According to r2SCAN, near-interfacial V_O in an amorphous SiO2/InGaZnO4 bilayer, both layers amorphous (3.1 Å into the amorphous InGaZnO4 from interface 2, total charge +2, reaction: H in the O vacancy + H on a nearby anion → the vacancy + H2) (remark: one path at one site in one model; the H2 is bound to the site; the reactants have a lower arrangement; not checked against measurements) has a forward barrier of 0.95 eV.

At the HSE06-D3(BJ)//r2SCAN+rVV10 level, the reaction SiH2CH3* → SiH2* + CH3* (decomposition of an adsorbed fragment; the group's CH3 moves to a surface Si atom that is three or more bonds from its site, and its Si atom bonds to a surface Ge atom that is two bonds from its site) at the two atoms of one dimer (Si-SiH2CH3 and Si-H) on otherwise clean Si0.5Ge0.5(001)-2×1 with its in-plane lattice constant fixed to that of Si (strain −2.0%) (2.36 nm² supercell) (remark: not checked against measurements; a state with two lone dangling bonds may have a lower, spin-polarized form; one random arrangement of the alloy) shows a reaction energy of -0.16 eV.

According to r2SCAN, an O atom (bonded to 1 In and 3 Zn; 3.84 Å from the defect) at interstitial H (charge +1; as a hydroxyl; nearest metals Zn at 2.5 Å, Ga at 2.6 Å, In at 2.6 Å, Zn at 2.9 Å and In at 3.1 Å) in amorphous InGaZnO4 generated with a cooling rate of 270 K/ps (remark: such values missed their lab check; a learned potential made the glass) has a quadrupole coupling C_Q of ¹⁷O of -1.90 MHz and a field-gradient asymmetry η of 0.61.

At the HSE06 level, substitutional germanium on the nitrogen site (Ge_{N}) in β-silicon nitride (N site in a shell of 3 Si, mean radius 1.74 Å, charge states -2 and -3 with net moments of 1 μB and 0 μB respectively) (remark: it has rearranged away from the named sites; one charge is never the lowest (negative U); such energies were too low in their lab check) shows a vertical photoionization energy (electron release from charge -3) of 2.36 eV and a vertical emission energy if radiative (hole capture at charge -3) of 3.41 eV.

According to CCSD(T)//ωB97X-D3(BJ), the gas-phase dissociative ionization e⁻ + MoO2Cl(OMe) → MoO2Cl + OCH3⁺ (rearranged) + 2 e⁻ (remark: not checked against measurements; some of this molecule's thresholds have a large triples correction) has a thermochemical threshold energy at 0 K of 11.38 eV.

According to PBE0-D3(BJ)/SMD//B3LYP-D4 with no outer waters, the aqueous conversion of [NbO(C3H2O4)(OH)(H2O)2] (distorted octahedral, singlet, ligand bound by 2 carboxyl O) to [NbO(C3H3O4)(OH)2(H2O)2] (octahedral, singlet, ligand bound by 1 carboxyl O, protonated at carboxyl O) (balanced by liquid water; ligand, in any protonation state: malonate) (remark: not checked against measurements) has a standard Gibbs energy change at 25 °C of 0.6 kJ/mol.

According to r2SCAN+rVV10, the reaction O-H* + HfCp2Cl2 → O-Hf(C5H5)Cl2* + CpH (HfCp2Cl2 = dichlorobis(cyclopentadienyl)hafnium) on OH-terminated a-MoO3 (4.1 OH/nm²) as a model for molybdenum native oxide (surface cell area 1.46 nm²) (remark: this method missed its lab check on barriers; from a constrained structure, not a true saddle; one patch of a glass that a learned potential made) has an activation barrier (from the adsorbed state) of 1.12 eV and a transition-state energy (relative to the separated reactants) of 0.09 eV.

At the RPBE level, diffusion of the interstitial H along the Σ5 (310)[001] symmetric tilt grain boundary in rock-salt TiN (remark: not checked against measurements) shows a segregation energy from the same defect in bulk TiN (negative if bound) of -2.32 eV.

At the scalar-relativistic CCSD(T) level, an isolated system of one neutral ruthenium atom and one neutral tin atom (vs. Ecm, classical scattering on the repulsive part of V(r), lowest state found) (remark: not checked against measurements) shows a momentum-transfer cross section (at 100 eV) of 5.28 Å².

According to rev-vdW-DF2, Se site substituted by O2 in free-standing 2D 1T-SnSe2 (remark: one charge is never the lowest in HSE06 (negative U); such values missed their lab check) has a transition level above valence band (+1/0) of -0.20 eV, a transition level below conduction band (+1/0) of 0.91 eV and a transition level relative to the vacuum level (+1/0) of -6.38 eV.

According to r2SCAN+rVV10//rev-vdW-DF2, the reaction CH3CH(CH3)NC(CH3)NC(CH2)CH3* + O* → CH3CH(CH3)NC(CH3)NC(CH2)CH2* + OH* on Cu(111) (remark: the same calculation in rev-vdW-DF2 missed its lab check) has an activation barrier from the separately adsorbed reactants of 0.44 eV.

At the r2SCAN with half a core hole level, an O atom (neighbours In at 2.07 Å (which has 5 O), In at 2.09 Å (6 O), In at 2.20 Å (6 O); 3.6 Å from the defect) at an O vacancy (charge 0; the missing O was bonded to 2 In, 1 Ga and 1 Zn; nearest metals In at 1.6 Å, In at 2.0 Å, Zn at 2.5 Å, Ga at 2.8 Å and Zn at 3.6 Å) in amorphous InGaZnO_x (In/Ga/Zn molar ratio 5/1/3) (remark: such values missed their lab check; a learned potential made the glass) shows a shift of the onset of the O K-edge absorption (relative to the same atom without the defect) of -0.66 eV and a shift of the centroid of the O K-edge absorption (relative to the same atom without the defect) of 0.07 eV.

At the HISS level, tungsten in an interstitial position (W_{i}) in wurtzite gallium nitride (M_tot = 0 μ_B at q = +6, M_tot = 1 μ_B at q = +5, metastable state at q = +5) (remark: the same atoms are lower as another defect; an unsure charge correction; such values missed their lab check) shows a relaxation energy (charge +6, from the geometry of charge +5) of 0.81 eV, a Huang Rhys factor (charge +6, from the geometry of charge +5) of 18, an effective phonon energy (charge +6, along the +6/+5 configuration coordinate) of 41 meV, a relaxation energy (charge +5, from the geometry of charge +6) of 0.78 eV, a Huang Rhys factor (charge +5, from the geometry of charge +6) of 18 and an effective phonon energy (charge +5, along the +6/+5 configuration coordinate) of 39 meV.

At the r2SCAN+rVV10 level, wurtzite AlN doped with Be on 18.8% of cation sites and charge-compensated by vacancies on 6.25% of the N sites (no applied stress, one SQS realization with cell contents Al39Be9N45) shows an effective coordination number of Al of 3.9, a mean bond length of Al of 1.878 Å, an effective coordination number of Be of 3.1, a mean bond length of Be of 1.709 Å, an effective coordination number of N of 3.8 and a mean bond length of N of 1.841 Å.

At the r2SCAN level, an O atom (bonded to 4 In; 2.91 Å from the defect) at an O vacancy holding one H (charge +1; as H on metal; the missing O was bonded to 1 In and 3 Zn; nearest metals Zn at 2.0 Å, Zn at 2.1 Å, Zn at 2.4 Å, In at 2.5 Å and In at 3.0 Å) in amorphous InGaZnO_x (In/Ga/Zn molar ratio 3/1/1) (remark: not checked against measurements; a learned potential made the glass; without the cell's charged background, about 0.2 eV higher per unit of positive charge; with the core hole its sign may differ) shows an initial-state O 1s binding-energy shift (relative to its element's mean in the defect-free film) of 0.54 eV and an initial-state O 1s binding-energy shift (relative to the same atom without the defect) of 0.04 eV.

At the transition-state theory on PBE0-D3(BJ) level, the gas-phase reaction SiH3(nBu) → SiH4 + C4H8 (C4H8: 1-butene) (remark: not checked against measurements) shows a log10 of the high-pressure rate constant in s⁻¹ (200 °C) of -20.4, a log10 of the high-pressure rate constant in s⁻¹ (300 °C) of -14.6 and a log10 of the high-pressure rate constant in s⁻¹ (400 °C) of -10.5.